Relaxed structures from a DFT study of these cases:
- an O vacancy with added H near the interface of monoclinic HfO2(001) on amorphous SiO2
- an O vacancy near the interface of monoclinic HfO2(001) on amorphous SiO2

They can include metastable forms and reference structures, such as a clean host or a free molecule. Learned potentials proposed many of the starting structures, and made any amorphous part.

A periodic cell (Hf50O177Si39, charge +1, net moment 1 μB), relaxed in HSE06:
266
Lattice="11.4649 0 0 0.1224 11.5557 0 0 0 26.6217" pbc="T T T"
O 10.515 1.868 0.113
O 2.846 8.671 0.129
O 7.972 8.844 0.073
O 3.468 11.362 0.079
O 0.511 4.11 0.163
O 1.225 6.776 0.27
O 2.775 2.314 0.55
O 9.592 5.371 0.51
O 0.569 9.358 0.526
O 6.476 6.257 0.585
O 7.42 0.15 0.74
Hf 5.659 11.291 0.688
Hf 9.976 9.068 0.972
Hf 7.587 4.699 1.208
Hf 3.122 6.763 1.171
Hf 0.763 2.248 1.27
Hf 9.073 0.864 1.413
Hf 4.633 3.129 1.473
Hf 6.925 7.832 1.638
Hf 2.391 10.141 1.562
O 8.193 2.745 1.728
Hf 11.459 5.576 1.651
O 5.739 9.496 1.725
O 1.196 0.333 1.795
O 3.618 4.911 1.81
O 10.61 7.388 2.042
O 5.429 1.439 2.421
O 10.095 10.707 2.408
O 0.877 3.781 2.604
O 3.226 8.338 2.575
O 10.792 1.753 2.746
O 6.203 4.074 2.733
O 7.856 6.097 2.698
O 8.564 8.649 2.694
O 3.921 10.925 2.741
O 1.685 6.275 2.775
O 8.157 0.618 3.311
O 3.498 2.83 3.254
O 10.364 5.151 3.312
O 5.751 7.438 3.293
O 1.252 9.757 3.279
Hf 7.131 2.337 3.635
Hf 0.198 0.008 3.673
Hf 4.856 9.283 3.691
Hf 2.599 4.598 3.75
Hf 9.481 6.992 3.779
Hf 3.985 1.011 4.064
Hf 8.66 10.321 4.081
Hf 10.847 3.338 4.205
Hf 6.312 5.66 4.222
Hf 1.745 7.957 4.181
O 1.936 0.767 4.418
O 6.646 9.991 4.385
O 8.836 3.086 4.485
O 4.304 5.345 4.514
O 11.241 7.561 4.599
O 5.875 1.326 5.033
O 10.539 10.556 5.045
O 1.307 3.631 5.14
O 3.644 8.251 5.14
O 8.22 5.947 5.218
O 11.15 1.466 5.337
O 6.592 3.792 5.349
O 4.389 10.708 5.315
O 2.05 6.08 5.401
O 8.953 8.404 5.365
O 3.598 2.031 5.907
O 1.363 8.985 5.931
O 8.269 11.275 5.903
O 10.493 4.356 5.997
O 5.934 6.657 6.007
Hf 1.595 1.729 6.303
Hf 6.276 10.959 6.28
Hf 8.475 4.06 6.364
Hf 3.917 6.352 6.382
Hf 10.845 8.624 6.368
Hf 9.889 0.412 6.721
Hf 5.321 2.746 6.722
Hf 0.768 5.061 6.823
Hf 7.697 7.348 6.824
Hf 3.121 9.659 6.751
O 2.147 11.443 7.046
O 8.952 2.22 7.114
O 4.381 4.539 7.146
O 6.711 9.131 7.089
O 11.311 6.856 7.245
O 6.2 1.032 7.646
O 10.874 10.275 7.649
O 1.651 3.342 7.727
O 8.567 5.642 7.809
O 3.995 7.957 7.758
O 0.099 1.28 7.943
O 4.78 10.516 7.918
O 7.013 3.616 7.978
O 2.447 5.909 8.032
O 9.347 8.19 8.027
O 8.817 0.074 8.509
O 4.284 2.43 8.53
O 2.011 9.301 8.503
O 11.165 4.709 8.636
O 6.648 7.028 8.665
Hf 7.907 1.866 8.904
Hf 5.661 8.809 8.941
Hf 1.09 11.109 8.883
Hf 3.328 4.204 8.982
Hf 10.226 6.509 9.087
Hf 4.697 0.595 9.288
Hf 0.16 2.885 9.387
Hf 9.374 9.825 9.373
Hf 7.099 5.203 9.456
Hf 2.487 7.555 9.463
O 2.702 0.261 9.664
O 7.385 9.532 9.723
O 9.632 2.439 9.857
O 5.093 4.885 9.864
O 0.528 7.098 9.927
O 6.583 0.847 10.247
O 11.256 10.137 10.203
O 2.025 3.181 10.311
O 8.964 5.382 10.417
O 4.426 7.741 10.381
O 0.464 0.993 10.549
O 7.337 3.291 10.526
O 5.133 10.233 10.506
O 2.834 5.605 10.633
O 9.692 7.925 10.713
O 4.314 1.622 11.061
O 2.111 8.831 11.104
O 8.965 10.953 11.131
O 11.252 3.852 11.258
Hf 2.317 1.212 11.535
O 6.71 6.117 11.5
Hf 9.218 3.618 11.596
Hf 4.703 5.92 11.632
Hf 7.057 10.46 11.605
Hf 0.113 8.249 11.713
Hf 6.123 2.2 11.796
Hf 10.752 11.532 11.839
Hf 3.855 9.465 11.9
Hf 1.554 4.589 12.036
O 3.017 11.136 12.335
Hf 8.399 7.025 12.392
O 7.518 8.758 12.363
O 5.006 3.86 12.488
O 1.458 6.873 12.577
O 11.003 9.831 12.706
O 9.627 1.648 12.795
O 7.2 0.671 12.873
O 2.542 2.89 12.852
O 7.608 3.068 13.037
O 4.007 7.695 12.983
O 9.343 4.936 13.091
O 5.45 10.511 13.084
O 0.685 0.646 13.155
O 10.469 7.066 13.156
O 3.28 5.385 13.269
Si 3.997 3.112 13.549
O 4.778 1.604 13.593
Si 8.24 1.702 13.648
O 0.465 4.775 13.643
Si 2.716 6.879 13.589
Si 10.583 5.583 13.928
Si 5.027 0.057 14.237
O 1.602 9.822 14.262
O 8.027 6.92 14.354
Si 0.817 11.276 14.473
O 3.904 3.525 15.06
O 2.318 7.409 15.062
O 10.777 10.998 15.058
O 3.91 11.068 15.07
O 8.19 1.682 15.268
O 6.13 0.257 15.384
O 10.422 5.414 15.524
Si 1.62 8.799 15.532
O 8.969 9.061 15.553
O 1.499 0.404 15.721
Si 8.183 7.642 15.771
O 11.54 8.627 15.94
Si 10.35 9.74 16.002
Si 6.884 1.39 16.239
Si 2.892 11.131 16.305
O 5.998 2.745 16.446
O 6.733 7.894 16.411
Si 4.605 3.59 16.501
O 2.451 9.602 16.676
O 4.763 5.165 16.801
O 8.939 6.82 16.972
Si 10.207 5.832 17.065
O 3.526 2.97 17.517
O 10.227 10.28 17.5
O 3.408 0.325 17.569
O 11.505 6.614 17.625
O 4.525 7.723 17.622
O 7.203 0.771 17.694
Si 6.033 8.327 17.782
Si 4.123 6.173 17.903
O 6.278 9.909 17.905
O 2.535 6.027 18.022
O 10.014 4.606 18.146
Si 3.077 1.694 18.377
O 1.504 1.707 18.7
Si 7.028 11.085 18.722
Si 1.147 6.364 18.762
Si 10.06 10.56 19.064
O 6.571 7.681 19.184
O 4.809 5.712 19.289
O 10.749 0.345 19.426
O 8.466 10.676 19.364
Si 10.691 4.333 19.622
O 3.98 1.736 19.699
O 0.634 5.135 19.676
O 1.318 7.673 19.676
Si 0.379 1.446 19.837
O 10.743 9.365 19.924
O 5.98 11.428 19.899
O 10.998 2.801 19.984
Si 6.034 6.427 20.046
O 7.248 5.394 20.242
Si 0.716 8.898 20.507
O 1.818 10.096 20.462
Si 4.819 0.8 20.7
O 9.724 4.847 20.811
O 1.176 0.979 21.193
Si 8.268 5.028 21.437
O 5.416 6.814 21.508
O 3.8 11.539 21.548
O 5.791 1.732 21.58
Si 2.2 11.225 21.572
O 7.706 3.645 22.128
O 5.149 4.199 22.078
O 0.527 8.488 22.071
Si 6.225 3.029 22.403
O 8.287 6.287 22.482
Si 5.055 5.719 22.636
O 1.735 10.61 23.023
O 3.644 5.883 23.362
Si 0.75 9.355 23.409
O 6.127 5.839 23.839
Si 7.501 6.657 23.858
O 6.11 2.529 23.956
O 10.802 9.867 23.98
O 7.196 8.2 24.199
O 10.154 0.768 24.339
O 11.364 3.042 24.464
O 8.301 10.472 24.49
O 1.335 8.422 24.603
O 3.592 1.572 24.664
O 1.954 4.639 24.688
Si 3.435 5.243 24.837
O 10.936 5.575 24.825
Si 9.825 10.829 24.804
Si 4.917 2.481 25.015
O 8.36 6.02 25.06
Si 11.13 1.658 25.219
Si 0.474 4.381 25.166
O 4.396 3.989 25.279
Si 7.318 9.43 25.259
O 1.153 1.08 25.676
Si 9.786 6.251 25.735
O 5.967 10.195 25.671
Si 2.771 1.141 25.992
O 3.683 6.31 25.978
O 10.244 7.751 26.027
Si 1.346 8.28 26.195
O 9.965 10.817 26.425
O 5.338 1.875 26.47

A periodic cell (Hf50O177Si39, charge +2), relaxed in HSE06:
266
Lattice="11.4649 0 0 0.1224 11.5557 0 0 0 26.6217" pbc="T T T"
O 10.549 1.865 0.099
O 2.652 8.636 0.141
O 3.497 11.36 0.087
O 0.514 4.098 0.192
O 1.186 6.711 0.281
O 9.665 5.463 0.423
O 6.676 6.076 0.498
O 2.766 2.298 0.569
O 0.498 9.402 0.618
Hf 5.642 11.241 0.734
O 7.401 0.112 0.8
Hf 9.944 9.113 1.015
Hf 3.05 6.81 1.169
Hf 0.752 2.235 1.292
Hf 7.855 4.738 1.27
Hf 9.08 0.85 1.39
Hf 2.359 10.116 1.541
Hf 4.506 3.113 1.565
Hf 6.937 7.763 1.566
O 8.225 2.737 1.662
Hf 11.477 5.562 1.676
O 5.76 9.42 1.686
O 1.194 0.328 1.803
O 3.564 4.913 1.832
O 10.564 7.385 2.034
O 10.074 10.685 2.411
O 5.389 1.438 2.474
O 0.85 3.776 2.631
O 6.21 4.051 2.57
O 3.218 8.338 2.572
O 10.774 1.732 2.742
O 7.89 6.101 2.694
O 8.502 8.637 2.67
O 3.965 10.886 2.708
O 1.645 6.281 2.808
O 3.417 2.79 3.249
O 5.73 7.369 3.188
O 8.159 0.625 3.307
O 10.285 5.116 3.262
O 1.253 9.753 3.29
Hf 7.098 2.311 3.616
Hf 4.862 9.242 3.67
Hf 0.319 11.554 3.687
Hf 2.557 4.608 3.781
Hf 9.484 7.003 3.796
Hf 3.977 0.958 4.091
Hf 8.636 10.32 4.089
Hf 10.821 3.32 4.215
Hf 6.28 5.637 4.212
Hf 1.74 7.965 4.198
O 1.929 0.735 4.428
O 6.632 9.966 4.373
O 8.806 3.086 4.453
O 4.295 5.299 4.509
O 11.239 7.539 4.604
O 5.874 1.308 5.037
O 10.527 10.55 5.041
O 3.645 8.239 5.128
O 1.285 3.625 5.153
O 8.195 5.943 5.197
O 11.141 1.463 5.332
O 6.561 3.78 5.29
O 4.382 10.693 5.301
O 2.05 6.069 5.403
O 8.947 8.403 5.351
O 3.588 2.023 5.895
O 1.354 8.976 5.939
O 8.253 11.261 5.896
O 10.468 4.362 5.978
O 5.915 6.666 5.952
Hf 1.584 1.719 6.317
Hf 8.453 4.053 6.349
Hf 6.263 10.945 6.289
Hf 3.906 6.34 6.392
Hf 10.833 8.619 6.381
Hf 9.878 0.403 6.728
Hf 5.308 2.734 6.726
Hf 0.752 5.05 6.839
Hf 7.682 7.339 6.821
Hf 3.114 9.65 6.761
O 2.146 11.435 7.048
O 8.937 2.214 7.094
O 4.384 4.536 7.144
O 6.699 9.119 7.079
O 11.304 6.851 7.244
O 6.186 1.018 7.643
O 10.865 10.264 7.648
O 1.641 3.328 7.728
O 3.985 7.942 7.75
O 8.551 5.631 7.789
O 0.087 1.266 7.938
O 4.77 10.503 7.913
O 6.995 3.605 7.95
O 2.437 5.893 8.029
O 9.331 8.18 8.012
O 8.804 0.067 8.5
O 4.27 2.42 8.518
O 2.007 9.293 8.503
O 11.151 4.698 8.626
O 6.626 7.013 8.637
Hf 7.896 1.859 8.901
Hf 5.651 8.8 8.946
Hf 1.083 11.101 8.893
Hf 3.32 4.196 8.991
Hf 10.214 6.503 9.091
Hf 4.683 0.587 9.296
Hf 0.149 2.875 9.396
Hf 9.364 9.813 9.383
Hf 7.086 5.194 9.456
Hf 2.477 7.546 9.474
O 2.691 0.258 9.664
O 7.373 9.523 9.717
O 9.62 2.433 9.845
O 5.083 4.874 9.86
O 0.518 7.083 9.927
O 6.574 0.844 10.242
O 11.25 10.133 10.202
O 2.018 3.178 10.312
O 8.957 5.37 10.395
O 4.421 7.737 10.374
O 0.454 0.989 10.549
O 7.326 3.287 10.512
O 5.123 10.23 10.504
O 2.829 5.603 10.632
O 9.682 7.925 10.696
O 4.303 1.621 11.056
O 2.105 8.82 11.102
O 8.957 10.948 11.124
O 11.242 3.844 11.251
Hf 2.306 1.212 11.547
O 6.704 6.112 11.482
Hf 9.208 3.612 11.594
Hf 4.696 5.912 11.638
Hf 7.046 10.462 11.607
Hf 0.103 8.242 11.717
Hf 6.113 2.198 11.797
Hf 10.744 11.528 11.847
Hf 3.85 9.462 11.906
Hf 1.546 4.586 12.043
O 3.007 11.13 12.326
Hf 8.379 7.025 12.406
O 7.503 8.758 12.356
O 4.999 3.862 12.483
O 1.449 6.867 12.581
O 10.989 9.822 12.702
O 9.619 1.648 12.787
O 7.194 0.67 12.868
O 2.539 2.891 12.859
O 7.602 3.065 13.027
O 4.004 7.68 12.972
O 9.327 4.94 13.08
O 10.452 7.065 13.145
O 5.44 10.518 13.081
O 0.682 0.643 13.153
O 3.268 5.377 13.268
O 4.774 1.61 13.59
Si 8.234 1.702 13.648
Si 3.995 3.121 13.558
O 0.444 4.767 13.635
Si 2.71 6.875 13.591
Si 10.568 5.584 13.922
Si 5.025 0.062 14.242
O 1.602 9.827 14.259
O 7.995 6.918 14.353
Si 0.82 11.28 14.481
O 3.922 3.547 15.065
O 2.323 7.415 15.059
O 10.776 10.997 15.054
O 3.906 11.074 15.07
O 8.189 1.683 15.264
O 6.13 0.264 15.383
O 10.412 5.433 15.515
Si 1.622 8.804 15.532
O 8.974 9.049 15.525
O 1.501 0.411 15.726
Si 8.165 7.647 15.771
O 11.542 8.625 15.932
Si 10.347 9.733 15.993
Si 6.886 1.393 16.245
Si 2.894 11.137 16.313
O 6.006 2.752 16.449
O 6.724 7.932 16.412
Si 4.616 3.6 16.514
O 2.45 9.608 16.677
O 4.771 5.171 16.834
O 8.911 6.813 16.966
Si 10.189 5.837 17.059
O 3.535 2.969 17.517
O 10.205 10.262 17.491
O 3.419 0.327 17.575
O 11.472 6.631 17.636
O 4.516 7.733 17.625
O 7.202 0.77 17.697
Si 6.022 8.336 17.794
Si 4.101 6.188 17.913
O 6.257 9.918 17.946
O 2.51 6.046 17.992
O 10.009 4.59 18.114
Si 3.089 1.697 18.385
O 1.515 1.707 18.699
Si 7.028 11.096 18.741
Si 1.13 6.366 18.755
Si 10.057 10.553 19.055
O 6.564 7.665 19.183
O 4.745 5.747 19.328
O 10.762 0.332 19.4
O 8.468 10.68 19.371
Si 10.687 4.316 19.588
O 3.99 1.748 19.71
O 0.629 5.117 19.651
O 1.307 7.657 19.695
Si 0.38 1.438 19.821
O 10.739 9.359 19.918
O 6.004 11.466 19.931
O 10.987 2.787 19.963
Si 6.013 6.42 20.048
O 7.203 5.348 20.21
Si 0.707 8.894 20.51
O 1.817 10.086 20.469
Si 4.818 0.817 20.724
O 9.708 4.833 20.766
O 1.167 0.976 21.185
Si 8.256 5.025 21.387
O 5.458 6.812 21.538
O 5.762 1.744 21.647
Si 2.193 11.226 21.566
O 3.792 11.544 21.553
O 7.711 3.662 22.137
O 0.503 8.503 22.08
O 5.155 4.21 22.169
Si 6.241 3.037 22.448
O 8.301 6.331 22.38
Si 5.123 5.742 22.692
O 1.72 10.627 23.026
Si 0.736 9.375 23.411
O 3.739 5.946 23.463
Si 7.573 6.757 23.763
O 6.247 5.86 23.86
O 6.174 2.554 24.018
O 10.779 9.895 23.984
O 7.172 8.288 24.088
O 10.173 0.807 24.337
O 11.482 3.051 24.471
O 8.288 10.539 24.493
O 1.3 8.456 24.62
O 3.68 1.62 24.736
O 2.087 4.654 24.827
O 11.072 5.584 24.787
Si 9.818 10.876 24.797
Si 3.556 5.302 24.932
O 8.562 6.31 24.945
Si 4.997 2.534 25.096
Si 11.184 1.667 25.206
Si 0.58 4.382 25.195
Si 7.323 9.45 25.213
O 4.517 4.051 25.389
O 1.19 1.045 25.656
Si 9.964 6.352 25.654
O 5.981 10.183 25.702
Si 2.794 1.134 25.996
O 10.58 7.816 26.01
O 3.828 6.372 26.069
Si 1.071 8.242 26.203
O 9.93 10.85 26.429
O 5.414 1.995 26.582
O 8.029 8.768 26.611

A periodic cell (Hf50O178Si39), relaxed in r2SCAN:
267
Lattice="11.4649 0 0 0.1224 11.5557 0 0 0 26.6217" pbc="T T T"
O 10.54 1.843 0.139
O 0.661 4.105 0.054
O 2.705 8.728 0.081
O 7.944 8.726 0.058
O 3.514 11.389 0.141
O 1.108 6.825 0.301
O 9.805 5.396 0.363
O 7.037 5.72 0.468
O 2.837 2.33 0.62
O 5.082 7.436 0.619
O 0.482 9.411 0.61
O 7.361 0.221 0.69
Hf 5.641 11.168 0.857
Hf 3.321 6.837 0.967
Hf 9.898 9.034 1.033
Hf 0.793 2.25 1.26
Hf 9.059 0.786 1.387
Hf 8.212 4.663 1.491
Hf 6.777 7.562 1.455
Hf 4.628 3.195 1.627
Hf 0.128 5.593 1.591
Hf 2.355 10.111 1.562
O 1.202 0.346 1.803
O 8.25 2.648 1.771
O 3.638 4.953 1.833
O 5.99 9.568 1.917
O 10.57 7.344 2.046
O 10.086 10.686 2.419
O 5.404 1.407 2.451
O 0.876 3.799 2.582
O 3.189 8.372 2.576
O 10.795 1.751 2.747
O 6.266 4.012 2.736
O 8.554 8.633 2.738
O 3.954 10.894 2.72
O 7.813 6.146 2.786
O 1.647 6.272 2.854
O 10.122 4.996 3.039
O 8.104 0.54 3.298
O 3.445 2.808 3.299
O 5.748 7.383 3.329
O 1.211 9.754 3.301
Hf 0.168 0.002 3.67
Hf 7.111 2.268 3.659
Hf 4.892 9.225 3.675
Hf 2.574 4.633 3.765
Hf 9.456 7.012 3.772
Hf 3.964 0.962 4.072
Hf 8.629 10.268 4.09
Hf 10.819 3.331 4.16
Hf 6.294 5.637 4.244
Hf 1.756 7.954 4.151
O 1.918 0.73 4.431
O 8.816 3.033 4.501
O 6.64 9.929 4.496
O 4.299 5.292 4.554
O 11.235 7.497 4.609
O 5.852 1.283 5.056
O 1.273 3.614 5.124
O 10.52 10.532 5.054
O 8.215 5.917 5.244
O 3.64 8.203 5.156
O 11.119 1.461 5.336
O 4.36 10.681 5.323
O 6.58 3.751 5.382
O 2.043 6.052 5.437
O 8.945 8.378 5.397
O 3.578 2.005 5.927
O 10.469 4.409 5.929
O 1.351 8.97 5.935
O 8.251 11.275 5.931
O 5.926 6.624 6.048
Hf 1.573 1.708 6.298
Hf 6.257 10.925 6.303
Hf 8.458 4.043 6.368
Hf 3.903 6.332 6.404
Hf 10.845 8.597 6.367
Hf 9.874 0.388 6.715
Hf 5.3 2.716 6.732
Hf 3.109 9.63 6.741
Hf 0.749 5.04 6.81
Hf 7.692 7.319 6.837
O 8.967 2.219 7.138
O 6.71 9.104 7.13
O 2.133 11.421 7.052
O 4.372 4.515 7.173
O 11.313 6.842 7.269
O 6.196 1.02 7.673
O 1.636 3.33 7.721
O 10.864 10.254 7.656
O 8.564 5.617 7.834
O 3.99 7.938 7.78
O 4.763 10.498 7.935
O 0.089 1.264 7.95
O 6.999 3.601 8.003
O 9.339 8.168 8.047
O 2.432 5.894 8.058
O 8.81 0.061 8.526
O 1.991 9.273 8.51
O 4.26 2.405 8.552
O 11.128 4.677 8.629
O 6.641 7.005 8.701
Hf 7.901 1.852 8.914
Hf 1.081 11.089 8.884
Hf 3.315 4.188 8.993
Hf 5.653 8.79 8.959
Hf 10.22 6.496 9.097
Hf 4.695 0.576 9.298
Hf 0.15 2.865 9.383
Hf 9.369 9.81 9.372
Hf 7.089 5.18 9.467
Hf 2.484 7.54 9.468
O 2.697 0.225 9.681
O 7.38 9.518 9.736
O 9.625 2.416 9.882
O 5.08 4.86 9.883
O 0.523 7.071 9.946
O 11.252 10.107 10.215
O 6.582 0.821 10.267
O 2.013 3.153 10.312
O 4.417 7.714 10.404
O 0.449 0.971 10.549
O 7.327 3.274 10.55
O 8.954 5.379 10.453
O 5.125 10.215 10.524
O 2.818 5.583 10.655
O 9.679 7.918 10.722
O 4.308 1.602 11.081
O 2.105 8.834 11.115
O 8.959 10.942 11.145
O 11.245 3.844 11.27
Hf 2.302 1.19 11.538
O 6.694 6.09 11.523
Hf 9.21 3.602 11.615
Hf 7.051 10.442 11.616
Hf 4.691 5.9 11.652
Hf 0.108 8.247 11.717
Hf 6.12 2.176 11.81
Hf 10.741 11.522 11.842
Hf 3.847 9.452 11.917
Hf 1.548 4.57 12.043
Hf 8.399 6.999 12.361
O 7.516 8.734 12.363
O 3.028 11.133 12.371
O 4.994 3.833 12.512
O 1.453 6.885 12.598
O 10.995 9.826 12.726
O 9.629 1.639 12.815
O 7.202 0.651 12.897
O 2.526 2.87 12.853
O 4.007 7.697 13.015
O 0.694 0.656 13.142
O 7.595 3.056 13.063
O 9.352 4.905 13.119
O 10.464 7.055 13.144
O 5.458 10.485 13.105
O 3.272 5.383 13.293
O 4.762 1.567 13.62
Si 3.98 3.07 13.56
Si 2.71 6.88 13.611
Si 8.238 1.691 13.668
O 0.474 4.771 13.664
Si 10.589 5.584 13.932
Si 5.028 0.022 14.262
O 8.023 6.899 14.33
O 1.607 9.834 14.269
Si 0.841 11.301 14.47
O 3.843 3.479 15.072
O 2.309 7.416 15.089
O 3.935 10.986 15.109
O 10.798 11.043 15.063
O 8.191 1.675 15.292
O 6.128 0.251 15.411
O 8.957 9.103 15.445
O 10.433 5.465 15.533
Si 1.598 8.807 15.54
O 1.544 0.442 15.701
Si 8.173 7.687 15.71
O 11.505 8.633 15.905
Si 10.328 9.763 15.958
Si 6.871 1.402 16.253
O 6.718 7.978 16.327
Si 2.899 11.132 16.325
O 5.985 2.766 16.424
Si 4.585 3.605 16.489
O 4.735 5.196 16.727
O 2.389 9.624 16.712
O 8.929 6.904 16.944
Si 10.194 5.908 17.062
O 10.15 10.268 17.466
O 3.429 0.349 17.573
O 3.537 3.008 17.551
O 11.483 6.692 17.645
O 4.521 7.761 17.562
O 7.172 0.812 17.727
Si 6.03 8.367 17.721
Si 4.118 6.209 17.843
O 6.247 9.952 17.895
O 2.527 6.076 17.973
O 9.994 4.668 18.125
Si 3.078 1.715 18.388
O 1.495 1.716 18.672
Si 1.153 6.398 18.748
Si 6.996 11.112 18.742
Si 10.032 10.561 19.036
O 6.609 7.682 19.083
O 4.822 5.733 19.216
O 10.737 0.348 19.37
O 8.441 10.69 19.369
Si 10.693 4.364 19.587
O 0.66 5.129 19.623
O 3.957 1.756 19.725
O 1.335 7.686 19.692
Si 0.353 1.462 19.798
O 10.961 2.816 19.918
O 10.734 9.365 19.88
O 5.946 11.441 19.926
Si 6.074 6.43 19.957
O 7.282 5.379 20.118
Si 0.703 8.917 20.501
O 1.794 10.128 20.46
Si 4.794 0.827 20.74
O 9.756 4.902 20.787
O 1.134 1.015 21.169
Si 8.271 5.066 21.363
O 5.49 6.849 21.415
O 3.632 0.02 21.58
O 5.774 1.758 21.61
Si 2.149 11.26 21.581
O 5.199 4.25 22.024
O 7.738 3.674 22.056
O 0.486 8.514 22.06
Si 6.258 3.075 22.396
O 8.233 6.362 22.354
Si 5.078 5.782 22.563
O 1.633 10.661 23.021
O 3.594 6.006 23.121
Si 0.66 9.385 23.411
O 6.128 5.921 23.788
Si 7.512 6.735 23.775
O 10.672 9.85 23.933
O 6.216 2.608 23.957
O 7.149 8.265 24.14
O 1.866 4.441 24.27
O 10.171 0.729 24.379
O 11.19 3.053 24.465
Si 3.241 5.247 24.515
O 1.237 8.484 24.617
O 8.213 10.514 24.56
O 11.073 5.662 24.727
O 3.814 1.585 24.816
Si 9.757 10.816 24.834
O 4.349 4.133 24.855
O 8.519 6.178 24.884
Si 5.019 2.702 25.028
Si 0.484 4.36 25.05
Si 11.134 1.659 25.233
Si 7.253 9.413 25.294
Si 9.912 6.343 25.617
O 1.226 1.188 25.66
O 3.215 6.222 25.735
O 5.907 10.137 25.781
Si 2.855 1.181 26.045
O 10.351 7.844 25.99
Si 1.169 8.305 26.22
O 9.896 10.797 26.458
O 5.503 2.506 26.556
